Computed values

the reaction cyclo[CH(SiCl2)CHCHCHCH]* → cyclo[CH(SiCl)CHCHCHCH]* + Cl* on Si-terminated Mo3Si(110)
functional: harmonic transition-state theory on optB88-vdW//rev-vdW-DF2
remark: the same calculation in rev-vdW-DF2 missed its lab check on barriers
log10 of the forward rate constant in s⁻¹ (200 °C): 7.2
log10 of the forward rate constant in s⁻¹ (300 °C): 8.2
log10 of the forward rate constant in s⁻¹ (400 °C): 8.8
log10 of the backward rate constant in s⁻¹ (300 °C, per site at unit coverages): 11.2

metathesis reaction Al(CH$_{3}$)$_{2}$Cl + SiCl$_{4}$ → Al(CH$_{3}$)Cl$_{2}$ + SiCl$_{3}$CH$_{3}$ in the gas phase
functional: PW6B95-D3(BJ)//ωB97X-D3(BJ)
remark: not checked against measurements
activation enthalpy at 298 K (from separated reactants, singlet path): 77.7 kJ/mol